Simulation summary

When Sc2CHF (P3m1, trigonal) is calculated with r2SCAN shifted to the HSE06 gap, the calculated absorption edge offset above Eg is 0.37 eV, the direct optical absorption onset E_onset at 10 μm⁻¹ is 2.32 eV, the optical absorption coefficient for vertical transitions at a wavelength of 589 nm is 0.00 per μm and the ideal solar conversion efficiency of a 0.5 micron thick PV cell without phonon-assisted absorption is 13.2 %. When Pm2 Rb3 Te6 Tm1 (C2/m, monoclinic) is calculated with r2SCAN+rVV10 shifted to the HSE06 gap (remark: 4f levels left out), the calculated absorption edge offset above Eg is 0.84 eV, the direct optical absorption onset E_onset at 10 μm⁻¹ is 2.86 eV, the optical absorption coefficient for vertical transitions at a wavelength of 589 nm is 0.00 per μm and the ideal solar conversion efficiency of a 0.5 micron thick PV cell without phonon-assisted absorption is 5.2 %. When Ce3 Na4 Np1 S8 (R-3m, rhombohedral) is calculated with r2SCAN shifted to the HSE06 gap, the calculated absorption edge offset above Eg is 0.10 eV, the direct optical absorption onset E_onset at 10 μm⁻¹ is 2.78 eV, the optical absorption coefficient for vertical transitions at a wavelength of 589 nm is 2.1 per μm and the ideal solar conversion efficiency of a 0.5 micron thick PV cell without phonon-assisted absorption is 19.9 %. When Cs2 Ir1 O12 Pa3 (C2/m, monoclinic) is calculated with r2SCAN shifted to the HSE06 gap, the calculated absorption edge offset above Eg is 0.03 eV, the direct optical absorption onset E_onset at 10 μm⁻¹ is 2.58 eV, the optical absorption coefficient for vertical transitions at a wavelength of 589 nm is 7.8 per μm and the ideal solar conversion efficiency of a 0.5 micron thick PV cell without phonon-assisted absorption is 27.7 %.